Computed values

Q: What does RPBE on r2SCAN geometries give for In migration by the interstitial mechanism in IrO2 (P42/mnm) (remark: not checked against measurements; a structure wasn't relaxed in its final electronic state; too small to resolve in some methods)?
A: The energy barrier for migration parallel to [001] is 0.02 eV and the migration energy for three-dimensional diffusion is 1.16 eV.

Q: What does optB86b-vdW on r2SCAN geometries give for Ir diffusing interstitially in NbB2 (P6/mmm) (remark: not checked against measurements)?
A: The in-plane migration barrier, (001) plane is 4.16 eV, the Em (3D), upper bound is 4.44 eV, the highest saddle-point energy along the Ir diffusion path relative to bulk Ir is 10.55 eV, the E_int − E_min, with E_int for the true interstitial and E_min for the lowest-energy form, on a host site is 4.05 eV and the interstitial migration energy Em along a path that never takes a substitutional site is 0.18 eV.

Q: What does RPBE on r2SCAN geometries give for Bi diffusing by the vacancy mechanism in MoP (P-6m2) (P-site substitutional–vacancy pair, vacancy also on the P site) (remark: not checked against measurements; activation energies built on it missed their lab check)?
A: The in-plane migration barrier, (001) plane is 2.43 eV, the Em (3D), upper bound is 3.41 eV and the peak energy of the highest impurity–vacancy exchange step, measured from the most strongly bound impurity–vacancy pair is 2.43 eV.

Q: What does HSE06 give for Hf diffusing interstitially in bromellite (BeO) (path: the lowest for long-range travel within one plane, charge +2) (remark: not checked against measurements)?
A: The migration energy barrier is 2.21 eV.

Q: What does PBEsol give for diffusion of the pair of substitutional Mg and a vacancy on Ti sites along the (011) twin boundary in C54 TiSi2 (axis convention a < b < c (shortest to longest)) (remark: not checked against measurements)?
A: The migration activation energy Ea,m parallel to [100] is 4.12 eV, the migration activation energy Ea,m parallel to [01-1] is 2.94 eV, the excess migration barrier over bulk for the easiest direction is -1.07 eV and the migration barrier in the easiest direction minus the bulk's, plus the segregation energy is -2.19 eV.

Task: estimate the r²SCAN result for Pt migration by the vacancy mechanism in Zr (P63/mmc) (on Zr's site, paired with a vacancy of Zr) (remark: not checked against measurements).
Answer: in-plane migration barrier, (001) plane 0.97 eV, Em (3D), upper bound 1.01 eV, peak energy of the highest impurity–vacancy exchange step, measured from the most strongly bound impurity–vacancy pair 0.97 eV and impurity–vacancy binding energy (positive if attractive) 0.21 eV

Task: estimate the RPBE result for diffusion of the interstitial O along the coincidence interface of Al3Sc(111) with N-terminated TiN(111) (1:4 lattice match, 0° rotation, strains of -3.4% and -3.4% in TiN) (remark: the same calculation in r2SCAN missed its lab check; an idealized interface).
Answer: migration activation energy Ea,m parallel to [10-1] 0.94 eV, migration activation energy Ea,m parallel to [-12-1] 0.94 eV, excess migration barrier over bulk for the easiest direction 0.42 eV and migration barrier in the easiest direction minus the bulk's, plus the segregation energy -0.45 eV

Q: What does optB86b-vdW on r2SCAN geometries give for Rh migration by the interstitial mechanism in IrSi (Pnma) (axes b < a < c) (remark: not checked against measurements)?
A: The energy barrier for migration parallel to [010] is 1.68 eV, the migration energy for three-dimensional diffusion is 2.42 eV, the highest saddle-point energy along the Rh diffusion path relative to bulk Rh is 3.28 eV, the E_int − E_min, with E_int for the true interstitial and E_min for the lowest-energy form, on a host site is 0.03 eV and the interstitial migration energy Em along a path that never takes a substitutional site is 2.10 eV.

Q: What does RPBE give for diffusion of the interstitial F along the Σ5 (310)[001] symmetric tilt grain boundary in L12 Al3Sc (remark: not checked against measurements)?
A: The migration activation energy Ea,m parallel to [1-30] is 1.25 eV.

Q: What does optB86b-vdW on r2SCAN geometries give for Mn diffusing interstitially in Ni2Si (Pnma) (cell setting with b < a < c) (remark: not checked against measurements)?
A: The energy barrier for migration parallel to [010] is 0.78 eV, the migration energy for three-dimensional diffusion is 0.87 eV and the highest saddle-point energy along the Mn diffusion path relative to bulk Mn is 4.20 eV.

Task: estimate the PBEsol on r2SCAN geometries result for Li migration by the interstitial mechanism in TiSi (Pnma) (axes b < c < a) (remark: not checked against measurements).
Answer: energy barrier for migration parallel to [010] 1.64 eV, migration energy for three-dimensional diffusion 2.08 eV and highest saddle-point energy along the Li diffusion path relative to bulk Li 4.33 eV

Task: estimate the r²SCAN result for Os diffusing by the vacancy mechanism in TiN (Fm-3m) (Ti-site substitutional–vacancy pair, vacancy also on the Ti site) (remark: not checked against measurements; activation energies built on it missed their lab check).
Answer: migration energy for three-dimensional diffusion 3.61 eV and peak energy of the highest impurity–vacancy exchange step, measured from the most strongly bound impurity–vacancy pair 3.44 eV